Computed values

| Formula | Symmetry | System | Method | Remark | Result | expt. |
|---|---|---|---|---|---|---|
| orthorhombic-I HfO<sub>2</sub> | - | (010) facet, 10.0 Å thick film | GW (G₀W₀@PBEsol) | - | theoretical band gap 5.77 eV | bulk HfO2 (phase not stated): band gap 5.6 eV |
| HfRuRhIn | F-43m | Rh<sub>Hf</sub><sup>0</sup>, 32-site supercell, all Δμ = 0 relative to the elemental phases | r2SCAN | - | formation energy E<sub>f</sub> 3.22 eV | - |
| Mg3Ir2RhIn3 | P-62m | (10-10) surface, 6.6 Å film | PBEsol | - | density of states within about 0.2 eV of the Fermi energy 0.453 states/eV per atom | - |
| MgZrSi2O7 | C2 | neutral Si vacancy, 33-atom cell | HSE06 | - | theoretical largest energy gap near the Fermi level 2.825 eV; theoretical HOMO-LUMO gap 2.490 eV; total spin moment per cell 4 μ_B; largest single-site spin moment (m<sub>max</sub>) 0.749 μ_B | - |
| ScPdGa<sub>4</sub> | P2<sub>1</sub>/m | - | r2SCAN | - | density of states within about 0.4 eV of the Fermi energy 0.272 states/eV per atom | - |
| HfPdIn<sub>2</sub> | P4/mmm | Zn<sub>In</sub>, 1/16 substitution | PBEsol | - | ΔE<sub>sub</sub> 0.21 eV | - |
| MgEr<sub>2</sub> | I4/mmm | (001) facet, 13.2 Å thick film | PBEsol | doubtful | net magnetization 1.55 μ_B/atom | - |
| Zr<sub>4</sub>ZnN<sub>3</sub> | P6<sub>3</sub>/mmc | V<sub>Zr</sub><sup>0</sup> (6-fold site), 48-site supercell, all Δμ = 0 relative to the elemental phases | HSE06 | doubtful: it includes the strain energy of another functional's geometry | formation energy E<sub>f</sub> 4.13 eV | - |
| Ge<sub>6</sub>STe<sub>5</sub> | P1 | - | HSE06 | - | theoretical largest energy gap near the Fermi level 0.592 eV; theoretical HOMO-LUMO gap 0.592 eV | - |
| CuGa2AsSe2 | Cmc21 | (010) surface, 10.3 Å film | SG4 | doubtful: it includes the strain energy of another functional's geometry | surface energy per unit area 0.31 J m⁻² | - |
| Pb<sub>2</sub>SnS<sub>2</sub>Te | P-3m1 | - | PBEsol | - | bulk modulus K 54 GPa | - |
| B<sub>3</sub>P<sub>2</sub>Sb | Imm2 | Ga<sub>B</sub> (next to 3 P and 1 Sb), 1/27 substitution | r2SCAN | - | lattice parameter a 3.390 Å; b 10.16 Å; unit-cell edge length c 4.817 Å; average nearest-neighbor distance at the 4-coordinate dopant site 2.284 Å; ΔV<sub>atom</sub>/V<sub>atom</sub> 2.266 % | - |
| ilmenite-type ZnGeO3 | R-3 | Si substituting for Zn, 1 in 8 | PBEsol | - | ΔE<sub>sub</sub> 1.88 eV | - |
| LaOBr | - | (101) film, about 14 Å thick, with Sb for the outermost La | r2SCAN | - | theoretical band gap 3.02 eV | - |
| In<sub>3</sub>GaP<sub>4</sub> | I-42m | (100) facet, 11.5 Å thick film | HSE06 | - | mean nearest-neighbor separation 2.448 Å; slab thickness d between the centres of the outermost atoms 11.48 Å; closest atom–atom distance 2.263 Å | - |
| La4Pt2Pd6Al7Ni | Amm2 | middle pair | HSE06 | doubtful: it includes the strain energy of another functional's geometry | pair interaction energy E<sub>int</sub> (negative values indicate attraction) -0.087 eV | - |